Computed values

## cubic Na4Al3HSi3O12 (space group P-43n)
DFT-r2SCAN results
hole self-trapping energy: 1.23 eV
depth of the self-trapped hole's level: 2.46 eV

## olivine-type LiScSiO4
DFT-r2SCAN results
hole self-trapping energy: 0.81 eV
depth of the self-trapped hole's level: 2.15 eV

## tetragonal YPS4 (space group I41/acd)
r2SCAN+rVV10 results
hole self-trapping energy: 0.18 eV
depth of the self-trapped hole's level: 0.92 eV

## triclinic (CO2)5(BCl3) (space group P1)
r2SCAN+rVV10 results
hole self-trapping energy: 0.51 eV
depth of the self-trapped hole's level: 2.32 eV

## monoclinic KGa3Cl8 (space group P2/c)
r2SCAN+rVV10 results
hole self-trapping energy: 1.14 eV
depth of the self-trapped hole's level: 2.73 eV

## orthorhombic K2CdH4 (space group Pnma)
DFT-r2SCAN results
hole self-trapping energy: 0.84 eV
depth of the self-trapped hole's level: 2.24 eV

## orthorhombic Cs2Mg2(NH2)Br5 (space group Amm2)
r2SCAN+rVV10 results
hole self-trapping energy: 0.97 eV
depth of the self-trapped hole's level: 2.30 eV

## weberite-type Na2Te2O7
DFT-r2SCAN results
hole self-trapping energy: 0.79 eV
depth of the self-trapped hole's level: 1.90 eV

## monoclinic K8Zn4Ge4O15 (space group P21)
DFT-r2SCAN results
hole self-trapping energy: 0.96 eV
depth of the self-trapped hole's level: 2.14 eV

## monoclinic Ba2TiO4
DFT-r2SCAN results
hole self-trapping energy: 0.71 eV
depth of the self-trapped hole's level: 2.03 eV

## rhombohedral Mg3Ti4GeO12 (space group R-3)
r2SCAN+rVV10 results
hole self-trapping energy: 0.33 eV
depth of the self-trapped hole's level: 1.06 eV

## cubic Ho2Hf2O7 (space group Fd-3m)
DFT-r2SCAN results
hole self-trapping energy: 0.60 eV
depth of the self-trapped hole's level: 1.86 eV

## rhombohedral YOF (space group R-3m)
DFT-r2SCAN results
hole self-trapping energy: 0.97 eV
depth of the self-trapped hole's level: 2.80 eV

## ilmenite-type KSbO3
r2SCAN+rVV10 results
hole self-trapping energy: 1.12 eV
depth of the self-trapped hole's level: 2.77 eV

## trigonal OsC3O3Cl2 (space group P31)
r2SCAN+rVV10 results
hole self-trapping energy: 0.12 eV
depth of the self-trapped hole's level: 0.40 eV

## monoclinic Sr6Zr3O10S2 (space group P21/c)
DFT-r2SCAN results
hole self-trapping energy: 0.10 eV
depth of the self-trapped hole's level: 0.99 eV